Simulation summary

Al4P3Sb (space group No. 8), +2.4% shear strain between [010] and [001] by CHGNet 0.3.0 (machine-learned potential) => energy relative to the unstrained structure 0.562 meV/atom, τ 0.339 GPa
ReNbS4 (space group No. 187), at 1 GPa by rev-vdW-DF2 => density of electronic states g(E) within roughly 0.2 eV on either side of the Fermi level 0.760 states/eV per atom